Calculated properties

| compound | case | functional | remark | result |
|---|---|---|---|---|
| non-crystalline In-Ga oxide of metal composition In:Ga = 1:5 | O atom (of a hydroxyl; neighbours Ga at 1.87 Å (which has 4 O), Ga at 1.99 Å (5 O); H at 0.969 Å; 0.97 Å from the defect) at interstitial H (charge +1; as a hydroxyl; nearest metals Ga at 2.4 Å, Ga at 2.5 Å, Ga at 2.6 Å, Ga at 3.0 Å and Ga at 3.4 Å) | DFT (r2SCAN) | not checked against measurements; a learned potential made the glass; without the cell's charged background, about 0.2 eV higher per unit of positive charge; with the core hole its sign may differ | O 1s XPS binding energy shift (initial-state approximation) referenced to the mean of all O sites in the defect-free film 1.08 eV; initial-state contribution to the O 1s binding energy shift, referenced to the same atom with no defect present 1.21 eV |
| non-crystalline In-Zn oxide of metal composition In:Zn = 2:1 | O atom (bonded to 2 In and 2 Zn; 2.64 Å from the defect) at an O vacancy holding one H (charge +1; as H on metal; the missing O was bonded to 3 In; nearest metals In at 2.0 Å, In at 2.3 Å, In at 2.4 Å, In at 3.1 Å and In at 3.2 Å) | HSE06 on r2SCAN geometries | such values missed their lab check; a learned potential made the glass; the structure isn't a minimum in HSE06 | ¹⁷O quadrupole coupling C_Q (eQV_zz/h) -2.61 MHz |
| a single Hf adatom at an A step (with a square microfacet) of Rh(111) | - | transition-state theory on r2SCAN+rVV10 with PBEsol's prefactor | this method missed its lab check on barriers; the slab's magnetism may be an artefact | edge-diffusion jump rate per path along the base of the step at 25 °C 62000 s⁻¹; edge-diffusion jump rate per path along the base of the step at 100 °C 2e+06 s⁻¹; edge-diffusion jump rate per path along the base of the step at 250 °C 1.1e+08 s⁻¹; edge-diffusion jump rate per path along the base of the step at 400 °C 9.8e+08 s⁻¹ |
| (101) face of α-cristobalite (SiO₂) bearing 4.9 single silanols (≡Si–OH) per square nanometre | reaction O-SiCl3* + H2O2 → O-SiCl2(OOH)* + HCl (co-reactant's ligand exchange; following O-H* + SiCl4 → O-SiCl3* + HCl; the grafted Si is bonded to one O of the surface), calculated in a cell of 1.63 square nanometers | r2SCAN+rVV10 | - | product bond length r(Si–O) for the newly formed bond 1.66 Å; product bond length r(H–O) for the newly formed bond 0.96 Å |
| rutile (TiO₂) | nickel substituting for titanium, charge -1, spin 1/2, about C2h symmetry, nucleus: Ti with 6 O at 1.86 to 2.01 Å, 3.53 Å from the atom with the most spin, mean of 4 alike | DD-PBE0 on HSE06 geometries | hardly checked against measurements for such a metal | isotropic part of the ⁴⁷Ti hyperfine tensor 0.55 MHz; A_dip(⁴⁷Ti) (A∥ = A_iso + 2A_dip) 0.36 MHz |
| interstitial H near the interface of SiO2 on relaxed Si0.25Ge0.75(001) | distance to interface 2 = 1.5 Å, in a-SiO₂, CN(O) = 1 at q = +1, CN(Si) = 1 at q = -1 | hybrid DFT (HSE06) | one site in one model; its depth differs with its charge | integrated spin density in charge state -1 0.00 μB; nearest-neighbour distance of the H atom (H–Si), q = -1 1.485 Å; atomic charge of H in the intrinsic atomic orbital basis, charge state -1 -0.20 e |
| bare (010) face of beta-Ga₂O₃ | N atom (in C2H6N; bonded to 2 C, and to 2 Ga of the surface) of the adsorbed product of the step Hf(NMe2)4 → Hf(NMe2)3* + NMe2*, adsorption density 0.73 nm⁻² | r2SCAN on r2SCAN+rVV10 geometries | the surface is metastable, as it has a lower form; the product may have lower forms | atoms-in-molecules (AIM) charge on N in the ground state -1.25 e; N Bader charge (core-hole state, incl. hole charge) -1.20 e; increase in the adsorbate's Bader electron population with the core hole (an overestimate of the charge transfer) 0.35 |
| GaN | magnesium substituting for gallium complexed with silicon substituting for gallium, ground-state configuration in each charge state | DFT (r2SCAN) | not checked against measurements | lowest eigenvalue of the elastic dipole tensor in charge state 0 (positive for lattice expansion) -4.5 eV; median of the three elastic dipole tensor eigenvalues for the defect with charge 0 (positive when the crystal tends to expand) -3.5 eV; P1 in the 0 charge state (elastic dipole principal values ordered P1 ≥ P2 ≥ P3, positive for dilatation of the crystal) -1.8 eV |